Computed values

Q: What does hybrid DFT (HSE06) give for KNi$_2$O$_4$ (space group P$\bar{1}$, triclinic)?
A: The calculated least direct gap is 2.27 eV.

Task: estimate the DFT (r2SCAN) result for Ca3Au2Pb3 (space group P-62m).
Answer: electrons per atom (filled shells, Au 5d) 9.8, band centre from the Fermi level (filled shells, Au 5d) -4.83 eV, electrons per atom (filled shells, Pb 6s) 1.8, band centre from the Fermi level (filled shells, Pb 6s) -8.55 eV, electrons per atom (filled shells, Pb 6p) 3.1 and band centre from the Fermi level (filled shells, Pb 6p) -2.10 eV

Experimentally, CsH (Fm-3m) has a band gap of 4.4 eV (at zero pressure).
Q: What does hybrid DFT (HSE06) give for rock-salt CsH (space group Fm-3m)?
A: The calculated least direct gap is 3.22 eV and the calculated band gap with spin-orbit coupling is 3.22 eV.

Task: estimate the r2SCAN+rVV10 result for La$_3$AgGeTe$_7$ (space group P6$_3$, hexagonal).
Answer: nearest neighbours (Ge–Te) 2.56 Å, nearest neighbours (Ag–Te) 2.71 Å and nearest neighbours (La–Te) 3.25 Å

Q: What does DFT (r2SCAN) give for Pt$_2$Ag$_2$Au$_3$ (space group C2/m, monoclinic)?
A: The absorption of a small sphere in water (400 to 700 nm) is 19 μm²/μm³ and the absorption of a small sphere in water (700 to 1350 nm) is 5.0 μm²/μm³.

Q: What does r2SCAN+rVV10 give for KI4 (space group P1)?
A: The absorption of a small sphere in water (400 to 700 nm) is 23 μm²/μm³ and the absorption of a small sphere in water (700 to 1350 nm) is 14 μm²/μm³.

Task: estimate the r2SCAN+rVV10 result for FrSnSe$_3$ (space group P$\bar{1}$, triclinic).
Answer: energy above hull 0.0 meV/atom, density 5.56 g/cm³ and formation energy with spin-orbit coupling -0.794 eV/atom

Q: What does DFT (r2SCAN) give for K$_3$Al$_2$H$_9$ (space group P6$_3$/mmc, hexagonal)?
A: The nearest neighbours (Al–H) is 1.67 Å and the nearest neighbours (K–H) is 2.77 Å.

Task: estimate the r2SCAN+U+rVV10 result for Cu$_2$NpI$_6$ (space group C2/m, monoclinic).
Answer: band centre from the Fermi level (filled shells, I 5p) -2.32 eV

Q: What does DFT (r2SCAN) give for Ba$_2$MnSe$_2$F$_2$ (space group P$\bar{4}$m2, tetragonal)?
A: The gap slope with pressure is 4.2 meV/GPa, the calculated gap slope with log volume is -0.21 eV, the calculated least direct gap slope with log volume is 0.31 eV, the log moment slope with log volume is 0.19 and the hydrostatic bulk modulus is 49.6 GPa.

Task: estimate the r2SCAN+rVV10 result for recoil-free γ-ray resonance absorption by antimony-121 in CdSnSbP (space group I2$_1$2$_1$2$_1$, orthorhombic).
Answer: isomer shift against InSb (Sb) -0.14 mm/s, quadrupole coupling (Sb) 11.16 mm/s, field gradient Vzz (Sb) -25.4 ×10²¹ V/m² and field gradient's asymmetry (Sb) 0.72

Q: What does DFT (r2SCAN) give for Hf$_3$Zr$_4$Co$_2$ (space group C2/m, monoclinic)?
A: The energy of formation is -0.06 eV/atom.